DFT results

At the BEEF-vdW level, BaZnGa2Al in I-4m2 shows a calculated bandgap energy of 0.00 eV.
At the DFT (PBEsol) level, Mg2Si2PSbAs2 in C2 (+3% biaxial strain in the (001) plane) shows an E_strain of 13.20 meV atom⁻¹ and an average in-plane stress (tensile positive) of 2.868 GPa.
According to DFT (PBEsol), CaNiCuSi (calcium nickel copper silicide) in P-6m2 has a density of electronic states g(E) within roughly 0.2 eV on either side of the Fermi level of 0.478 states/eV per atom, a G_VRH of 41.69 GPa, a polycrystalline Young's modulus (Hill) of 106.8 GPa, an elastic constant C11 of 202.6 GPa, an elastic constant C12 of 76.86 GPa and an elastic constant C13 of 27.59 GPa.
At the PET-OMAD-S (machine-learned potential) level, intermetallic LaPtCu4 in P-6m2 shows a G_VRH of 35.27 GPa, a polycrystalline Young's modulus (Hill) of 96.17 GPa, an elastic constant C11 of 161.4 GPa, an elastic constant C12 of 99.07 GPa, an elastic constant C13 of 85.29 GPa and an elastic constant C33 of 194.9 GPa.
At the SevenNet-l3i5 (machine-learned potential) level, intermetallic CoNiCu8 in P2/m shows a G_VRH of 50.36 GPa, a polycrystalline Young's modulus (Hill) of 138.1 GPa, a Poisson's ratio (Voigt–Reuss–Hill average) of 0.371, a longitudinal acoustic velocity (polycrystalline average) of 5.228 km s⁻¹, a polycrystalline shear wave velocity of 2.370 km s⁻¹ and a θD from the mean sound velocity of 351.5 K.
According to HSE06 hybrid DFT, In5NP4 in I-4 has a calculated bandgap energy of 0.93 eV.
At the DFT-LDA level, YPt6B2 (yttrium platinum boride) in P6/mmm (on the lattice of CaPt6B2) shows a calculated bandgap energy of 0.00 eV.
At the r2SCAN meta-GGA level, BaSrCa2Sb2O in I4mm (-3.6% biaxial strain in the (001) plane, other dimensions held) shows an E_strain of 32.17 meV atom⁻¹ and an average in-plane stress (tensile positive) of -5.343 GPa.